Calculated properties

We ran HSE06+D3 on Bi<sub>2</sub>OTe<sub>2</sub> [P4/nmm] and found that its volume is 26.6 Å³/atom.
We ran r²SCAN on the (211) surface of Ag3AuTe2 [I4132] (remark: perhaps lowered by a distortion) and found that its surface energy is 0.30 J/m2.
We ran AMSET without the carriers' screening of phonons (r2SCAN's bands fitted to HSE06's, with spin-orbit coupling) on MgCdTeSe [R3m] and found that its mobility of electrons at 600 K by AMSET is 95 cm²/(V s), its peak power factor with electrons at 600 K by AMSET is 3.7 μW/(cm K²), its Seebeck coefficient with 10¹⁹ electrons per cm³ at 600 K by AMSET is -175 μV/K, its peak figure of merit with electrons at 600 K for an assumed lattice is 0.19, its mobility of electrons at 600 K by AMSET along the second-best axis is 94 cm²/(V s) and its rate at which polar phonons scatter electrons in the pure crystal at 600 K is 97.8 per ps.
When WMn<sub>3</sub>B<sub>4</sub> [Pm] is calculated with r2SCAN+DMFT at 600 K with a fixed double counting, paramagnetic, with an assumed rate for phonons, the resistivity at 600 K by DMFT is 105 μΩ cm and the Seebeck coefficient at 600 K by DMFT is 5.5 μV/K.
We ran r²SCAN on Zr2Ge3Si [Pmma] and found that its resistivity at 300 K of a square wire 8 nm wide in r2SCAN, with any correction for spin-orbit coupling is 37.5 μΩ cm, its Drude lifetime of the electrons at 300 K in r2SCAN, with any correction for spin-orbit coupling is 16.5 fs, its phonon-limited resistivity at 77 K by Ziman's formula in r2SCAN, with any correction for spin-orbit coupling is 2.52 μΩ cm, its plasma energy in r2SCAN, with any correction for spin-orbit coupling is 3.68 eV, its rise of the phonon-limited resistivity with temperature at 300 K in r2SCAN, with any correction for spin-orbit coupling is 0.381 % per K and its ratio of the highest to the lowest resistivity by direction is 3.78.
When NaYW<sub>2</sub>O<sub>8</sub> [I-4] is calculated with r²SCAN, the formation energy is -2.74 eV/atom.
We ran r2SCAN+rVV10 on YNiIn<sub>2</sub> [Cmcm] and found that its width of the hyperbolic range of photon energy is 0.00 eV, its chroma C* is 6, its lightness L* is 76.8, its redness a* is -1, its yellowness b* is 6 and its least plasma energy over polarisations is 3.21 eV.
We ran a fit to the RPA's screening (on r2SCAN's bands) on BaGeTeO<sub>6</sub> [P-6c2] and found that its inverse range of the screening is 1.38 Å⁻¹.